First-principles data

## Zr3Bi (001) surface (space group I-4)
r²SCAN results
surface energy γ: 1.23 J/m^2

## MoP (space group Pnma)
r²SCAN results
minimum over directions of the phonon-limited resistivity ρ at 300 K (r2SCAN, with SOC correction if any): 31.98 μΩ-cm

## InGeSe3 (space group P-31m)
G0W0 from r²SCAN (with r²SCAN's spin-orbit coupling added) results
calculated spin-orbit-corrected G0W0 minimum direct gap: 1.87 eV
calculated ΔEg (direct minus fundamental, SOC-corrected G0W0): 0.30 eV

## Sr4BiI5 (space group C2/m)
r²SCAN+rVV10 results
density: 4.51 g/cc
signed distance to the hull of all other phases (positive above): 7 meV per atom
crystal binding energy relative to isolated atoms: 3.52 eV/atom

## Nb2Co3Ga (10-11) surface (space group P63/mmc)
r²SCAN results
surface energy γ: 2.62 J/m^2

## Ni3PtAl4 (104) surface (space group P4/mmm), spin-unpolarized
r²SCAN results
work function Φ: 4.84 eV

## BaCu(AsO4)F (space group P212121), temperature: 100
Boltzmann equation in r²SCAN+U results
remark: without scattering by spins
orientation-averaged phonon thermal conductivity at T = 100 K from r²SCAN+U Boltzmann transport calculations: 3.86 W/m-K
minimum over directions of the lattice thermal conductivity κl at 100 K from Boltzmann transport using r2SCAN with a Hubbard U correction: 3.00 W/m-K
ratio of maximum to minimum directional lattice thermal conductivity at 100 K from the Boltzmann transport equation with r2SCAN+U: 1.49

## K3NbO(AsO4)2 (space group Pnma)
r²SCANh results
total magnetic moment per atom: 0.00 μB/atom

## VNiP (110) surface (space group Pnma)
r²SCAN results
surface energy γ: 2.02 J/m^2

## L10 MnGa (space group P4/mmm)
r²SCAN results
√⟨v_F²⟩: 4.72 10⁵ m/s
plasma frequency along the a axis: 3.12 eV
intraband plasma frequency for b-axis polarisation: 3.12 eV
intraband plasma frequency for c-axis polarisation: 4.57 eV

## Zr6MnZn5 (space group Immm)
r²SCAN results
total magnetic moment per atom: 0.00 μB/atom

## Cs4BaI5 (space group R-3m)
r²SCAN results
G: 5 GPa
modulus of elasticity: 14 GPa

## YPdZn (space group Pnma)
r²SCAN, from the optical spectrum results
Drude plasma frequency: 4.10 eV

## La2O2S (space group P-3m1), temperature: 300
Boltzmann equation in PET-MAD, on a structure that the potential relaxed and DFT didn't results
proportion of lattice thermal conductivity due to interband phonon tunnelling at 300 K (Boltzmann transport, machine-learned interatomic potential): 1.01 %
4ph share of the total scattering rate of heat-carrying phonons at 300 K (phonon BTE with an ML potential): 4.3 %
mean free path above which phonons carry half of the heat at 300 K (Boltzmann transport, machine-learned potential): 67.7 nm
MLIP lattice thermal conductivity in the a direction at 300 K from the phonon BTE: 9.86 W/m-K
lattice thermal conductivity along the b axis at 300 K from the Boltzmann transport equation with a machine-learning potential: 9.86 W/m-K
κL along c at 300 K (MLIP-BTE): 8.10 W/m-K
measured: thermal conductivity 0.05 W/(cm K) (hexagonal, single crystal)

## thortveitite-type Ca2As2O7 (space group C2/m)
r²SCAN results
density: 3.59 g/cc
signed distance to the hull of all other phases (positive above): 11 meV per atom
crystal binding energy relative to isolated atoms: 4.94 eV/atom

## BiPd2Te3 (space group P-3m1)
r²SCAN+rVV10 results
density: 8.87 g/cc
signed distance to the hull of all other phases (positive above): 22 meV per atom
crystal binding energy relative to isolated atoms: 3.49 eV/atom
N(EF): 0.508 per eV per atom